[DD-RSH-CAM] ScAl2N3 (I-4m2): calculated band gap = 4.29 eV